Simulation summary

## V_Ga close to the coherent Al0.5Ga0.5N/GaN(0001) heterointerface, Al0.5Ga0.5N strained to GaN, GaN (000-1) N-face against Al0.5Ga0.5N, interface 2, 4.2 Å into GaN, site bonded to 4 N
HSE06 hybrid DFT results
remark: one site in one model; a metastable level; the defect moves or rebonds away from this site; a broken-symmetry spin state; this method missed its lab check
transition level above valence band of GaN (+2/+1): 0.93 eV
transition level below conduction band of GaN (+2/+1): 2.28 eV
transition level above valence band of Al0.5Ga0.5N (+2/+1): 1.20 eV
transition level below conduction band of Al0.5Ga0.5N (+2/+1): 2.95 eV

## hafnium diboride [P6/mmm], Zr diffusion via vacancies, Hf-site substitutional–vacancy pair, vacancy also on the Hf site
RPBE on r²SCAN geometries results
remark: the same calculation in r2SCAN missed its lab check; may not be converged with the cell's size
activation energy of diffusion at a fixed vacancy concentration: 6.36 eV

## the reaction Zr(N(CH3)2)3(Cp)* → Zr(N(CH3)2)3* + (Cp)* on Si-terminated ZrSi2(021) (axes c < a < b)
harmonic transition-state theory on RPBE//rev-vdW-DF2 results
remark: the path may rise further; only an estimate, as no saddle converged; the reactant is unbound in this method, so this means little
log10 of the forward rate constant in s⁻¹ (200 °C): 4.6
log10 of the forward rate constant in s⁻¹ (300 °C): 6.3
log10 of the forward rate constant in s⁻¹ (400 °C): 7.5

## MoCl5 adsorbed on fluorinated β-Ga2O3(010), with 2.9 terminal F and 8.7 bridging F per nm², coverage 0.73 per nm², reacted: split into MoFCl4 (with F from the surface, on F and Ga) and Cl (on Ga), 1 Mo-Cl bond opened
RPBE-D3//r²SCAN+rVV10 results
remark: not checked against measurements; the surface is metastable, as it has a lower form; other products may be lower
reactive adsorption energy from the gas (negative if exothermic): -1.50 eV

## GaF3(01-12) at its sixfold site, reaction Ga* + 3 F* + 2 SiBr4(g) → Ga vacancy + GaFBr2(g) + 2 SiFBr3(g) at a top Ga atom (originally bonded to 6 F), 2.01 nm² cell
rev-vdW-DF2//r²SCAN+rVV10 results
remark: r2SCAN+rVV10 missed its lab check on which materials etch
overall reaction energy per atom removed: 1.60 eV

## polar orthorhombic (Pca21) Hf0.5Zr0.5O2 with Sr on 3.12% of the cation sites and compensating vacancies on 1.56% of the O sites, (001) film at +2% biaxial strain, one quasi-random Zr16Hf15SrO63 cell, lowest unconstrained path found for polarization reversal in 32 formula units
HSE06 on r²SCAN+rVV10 geometries results
remark: not checked against measurements; the path passes a structure below both polar states; its saddle is one of uniform reversal
switching barrier: 9.3 meV per formula unit

## bond scission of adsorbed HCOOH that gives HCOO* and H* on iridium (100)
RPBE//rev-vdW-DF2 results
activation barrier from the adsorbed reactant: 0.32 eV
energy of the transition state relative to the gas-phase reactant: 0.12 eV

## (001)-oriented polar orthorhombic Hf0.5Zr0.5O2 (space group Pca2_1) between short-circuited (110)-oriented tungsten electrodes, 8 cation planes thick, ordered alloy, bcc W strained to fit the film, abrupt single-domain model, polarization counted from cubic fluorite, with 1/2 O removed and 1/2 F added for each outermost cation at its top interface, at the top electrode
RPBE on r²SCAN+rVV10 geometries results
remark: the same calculation in r2SCAN+rVV10 missed its lab check; includes any change in the interface's bonding
change in the electron barrier on polarization switching (pointing away from the electrode minus toward it): -0.56 eV

## HCO* dissociation to CH* and O* on the Al/Co-terminated CoAl(110) surface at a preadsorbed Al(CH3) coverage of 3.3 nm⁻², surface cell area 0.91 nm²
optB88-vdW//rev-vdW-DF2 results
remark: not checked against measurements; the program warned about an electronic state
reaction energy (each species adsorbed separately): -0.83 eV

## hydroxylated hexagonal La2O3(0001), with 10.0 OH per nm², Hf atom (in C7H12HfNO; bonded to O, N and 5 C, and to 3 O of the surface) of the adsorbed product of the step O-Hf(C5H5)(NMe2)2* + H2O → O-Hf(C5H5)(NMe2)(OH)* + HNMe2 (earlier: HfCp(NMe2)3 binds at O-H and loses NMe2 as HNMe2), coverage 0.83 per nm²
r²SCAN ΔSCF on r²SCAN+rVV10 geometries results
remark: its lab check passed, but had no case like this; one of several forms of this termination; the surface is metastable, as it has a lower form; its calibration, in a metal, may not carry over; the product may have lower forms; a little less sure, as it converged slowly; less sure for a transition metal in a compound
core-level Hf 4f7/2 binding energy (from the vacuum level of the adsorbate-free surface, calibrated to one measured line): 19.74 eV

## hydroxylated wurtzite ZnO(0001) (5.6 bridging OH/nm²), adsorbed product of the step O-H* + GaCl3 → O-GaCl2* + HCl, areal coverage of 0.92 per square nanometer
r²SCAN on r²SCAN+rVV10 geometries results
remark: the slab has an unscreened polarization field; the product may have lower forms
shift of the vacuum level by the adsorbate (relative to the adsorbate-free surface): 1.64 eV

## rock-salt magnesium monoxide, substitutional vanadium on the Mg site, 1 × 10^20 defects per cm^3, each with charge +1 and 2 unpaired electrons, no phonon scattering by free carriers
PBEsol (partly with r²SCAN force constants) + T-matrix and Boltzmann transport results
remark: the same calculation in r2SCAN missed its lab check on dopants that give free carriers; the defect's scattering is probably a little low; leaves out scattering by the defect's spin or reorientation; sensitive to a small gap between the defect's levels
lattice thermal conductivity at 300 K (free paths limited by boundaries to 20 nm): 18.2 W/(m K)
lattice thermal conductivity at 300 K (free paths limited by boundaries to 100 nm): 29.2 W/(m K)
lattice thermal conductivity at 300 K (free paths limited by boundaries to 1000 nm): 39.2 W/(m K)

## Bi_1 on W(211)
transition-state theory on r²SCAN+rVV10 with PBEsol's prefactor results
remark: this method missed its lab check on barriers; the program warned about an electronic state; the slab's magnetism may be an artefact
rate per path of hopping in the second easiest direction (25 °C): 4.5e-11 s⁻¹
rate per path of hopping in the second easiest direction (100 °C): 1.4e-06 s⁻¹
rate per path of hopping in the second easiest direction (250 °C): 0.20 s⁻¹
rate per path of hopping in the second easiest direction (400 °C): 140 s⁻¹

## zirconium trialuminide [I4/mmm], freestanding nanowire (growth direction [110], diameter 0.96 nm), D0₂₃ structure, 24 atoms per repeat unit, composition Al18Zr6
r2SCAN meta-GGA results
remark: this method missed its lab check on elements' work functions; magnetic here, unlike the bulk, perhaps spuriously
work function: 4.05 eV

## the aqueous cleavage of the Cd-S bond of Cd(OH)(H2O)2-SH (a cluster model of CdS) by acid hydrolysis with H3O⁺, 3 further explicit waters, etchant at 1 mol/L, hydrolysis
r²SCAN-D4/SMD//B3LYP-D4 results
remark: this method missed its lab check; the change with temperature is unreliable; the metal has fewer neighbors than in many solids, so may react far more easily than its film; the metal may hold too few waters; ωB97M-V's barriers on metals are below measured ones
log10 of the Eyring rate per bond in s⁻¹ (80 °C, 1 mol/L of etchant): 5.1
log10 of the Eyring rate per bond in s⁻¹ (160 °C, 1 mol/L of etchant): 6.5

## amorphous In-Zn oxide (In:Zn = 2:1), O atom (bonded to 4 In at 2.09 to 2.35 Å) (the higher in coupling of 2 such), defect-free, quenched sample 7
LAK on r²SCAN geometries results
remark: such values missed their lab check; a learned potential made the glass
quadrupole coupling C_Q of ¹⁷O: 2.18 MHz